First-principles data

We ran DFT (r2SCAN) on orthorhombic TcPt₂ [#71] and found that its ΔEf is -0.18 eV per atom.
We ran r2SCAN+rVV10 on the (022̄1) surface plane of rhombohedral SeF₆ [#148] and found that its surface formation energy is 0.12 J/m2.
When the (103) surface of Co3Ga2 [P4/mmm] is calculated with DFT (r2SCAN), the surface formation energy is 1.93 J/m2.
When Li2Se2 [P63/mmc] is calculated with hybrid DFT (HSE06), the mean atomic volume is 19.4 Å3/atom.
When rhombohedral ZnHf(BO₃)₂ [#148] is calculated with r2SCAN+rVV10, the bulk modulus B0 is 173 GPa.
We ran HSE06, as a correction to r2SCAN+rVV10 on the (112̄0) surface plane of hexagonal InGaSe₃ [#169] (remark: about 0.3 eV less on a face of like energy) and found that its IP (HSE06) is 6.43 eV and its HSE06 electron affinity is 4.11 eV.
We ran DFT (r2SCAN) on Y2Sc2Ga2O [I4/mmm] and found that its mean atomic volume is 20.3 Å3/atom.
We ran DFT (r2SCAN) on the (110) surface of BaNi2Al3 [Cmcm] (no spin) and found that its work function Φ is 2.65 eV.
We ran DFT (r2SCAN) on B2 EuCd and found that its mean atomic volume is 29.8 Å3/atom.
When an interstitial As atom (Asᵢ) in monteponite (CdO) is calculated with a hydrogen-like model (on r2SCAN's band mass) (remark: a hydrogen-like estimate), the deepest defect energy level above the VBM or below the CBM, whichever is closer (DFT-HSE06) is 0.17 eV.
When monoclinic In₇OsV₈O₃₂ [#12] is calculated with hybrid DFT (HSE06), the calculated Eg is 1.49 eV.
When the (001) surface plane of orthorhombic BaNi₂Al₅ [#71] (nonmagnetic calculation) is calculated with DFT (r2SCAN), the surface formation energy is 1.18 J/m2.